DFT results

PET-OMat-S (machine-learned potential) run on orthorhombic Ti3Cu6Al [Amm2] finished: formation enthalpy = -0.15 eV/atom
r2SCAN run on cubic TiVCrMn [F-43m] finished: a-axis lattice constant = 5.856 angstrom, mass per unit volume = 6.804 g/cm³, ⟨dNN⟩ = 2.536 angstrom, min. internuclear distance = 2.536 angstrom
PBEsol run on Mg8Ag2In [Imm2], (010) surface, 14.2 Å film (remark: doubtful) finished: average DOS within approximately ±0.2 eV of the Fermi level = 0.451 states/eV per atom
PET-MAD-S 1.6 (machine-learned potential) run on Pd2Ni2GeSi [P4mm], neutral Pd vacancy (next to 4 Ge, 4 Ni, 4 Pd and 1 Si), 24-atom cell, from the pure elements finished: formation enthalpy = 1.55 eV
PBEsol run on cubic NbRh3 [Pm-3m], Sn(Nb), 11.1% Sn doping finished: average DOS within approximately ±0.4 eV of the Fermi level = 0.653 states/eV per atom
r2SCAN run on trigonal NbW3Mo2C3 [P3m1], Ti(Nb), on 1 of 4 sublattice sites finished: average DOS within approximately ±0.4 eV of the Fermi level = 0.413 states/eV per atom
HSE06 run on monoclinic Al5P3As2 [Cm], (010) surface, 5.9 Å thick film finished: valence band maximum below the vacuum level = 5.96 eV
r2SCAN run on cubic TiPd7 [Fm-3m], neutral V(Ti), 32-atom cell, Ti-rich growth conditions finished: formation enthalpy = 2.68 eV